Computed values

gaseous NF2Br, name: bromodifluoroamine
functional: CCSD(T)//ωB97X-D3(BJ)
remark: not checked against measurements
adiabatic ionization energy: 10.96 eV
vertical electron affinity: 0.45 eV
adiabatic electron affinity (the anion is in loosely held pieces): 2.40 eV

a-HfO2 with a surface OH coverage of 6.7 per nm², reaction O-H* + Hf(MeCp)2Me(OMe) → O-Hf(MeCp)2Me* + MeOH (Hf(MeCp)2Me(OMe) = methoxo(methyl)bis(methylcyclopentadienyl)hafnium), surface cell area 1.19 nm²
functional: rev-vdW-DF2//r²SCAN+rVV10
remark: r2SCAN+rVV10 missed its lab check on barriers; a lower path may exist; one patch of a glass that a learned potential made
activation barrier (from the adsorbed state): 0.82 eV
transition-state energy (relative to the separated reactants): -0.49 eV